First-principles data

| Crystal | Case | Functional | Remark | O 1s binding energy (referenced to the vacuum level of the adsorbate-free surface, calibrated to one measured line) [eV] | O 1s relative binding energy (substrate line set to zero) [eV] |
|---|---|---|---|---|---|
| TiO2(001) (anatase, hydroxylated, terminal OH at 4.7 nm⁻²) | O atom (in C6H15O3Ti; bonded to C and Ti, and to Ti of the surface) of the adsorbed product of the step O-H* + Ti(OEt)4 → O-Ti(OEt)3* + EtOH, coverage 0.78 per nm² | PBEsol ΔSCF on r2SCAN+rVV10 geometries | its lab check passed, but had no case like this; the real surface's full reconstruction is left out; the product may have lower forms | 537.05 | 1.36 |
| bare (0001) surface of α-Al2O3 | surface O atom (bonded to Al, and to W of the adsorbate; 0.5 Å above the adsorbate-free surface's top heavy atom) beside the adsorbed product of the step WF5* → WF4* + F* (earlier: WF6 dissociates at its bond to F), coverage 0.73 per nm² | HSE06 ΔSCF on r2SCAN+rVV10 geometries | its lab check passed, but had no case like this; the product may have lower forms; less sure, as electrons probably drifted into a level that the hole pulls down | 537.56 | 2.33 |
| (101) face of alpha-cristobalite SiO2 carrying 4.9 hydroxyls per square nanometre as single silanols | surface O atom (bonded to Si, and to Hf of the adsorbate; 0.3 Å below the adsorbate-free surface's top heavy atom) beside the adsorbed product of the step O-Hf(NEt2)3* + H → O-Hf(NEt2)2* + HNEt2 (earlier: Hf(NEt2)4 binds at O-H and loses NEt2 as HNEt2), coverage 0.61 per nm² | PBEsol ΔSCF on r2SCAN+rVV10 geometries | its lab check passed, but had no case like this; the product may have lower forms | 536.41 | -1.53 |
| hydroxylated (-111) face of monoclinic-phase ZrO2 bearing 4.5 bridging OH groups per square nanometer | surface O atom (bonded to 3 Zr, and to Al of the adsorbate; 0.9 Å below the adsorbate-free surface's top heavy atom) beside intact adsorbed AlMe2Cl, coverage 0.75 per nm² | PBEsol ΔSCF on r2SCAN+rVV10 geometries | its lab check passed, but had no case like this; partly dissociated, with a bond stretched by over 18%; a bond of the surface opens | 535.12 | 0.29 |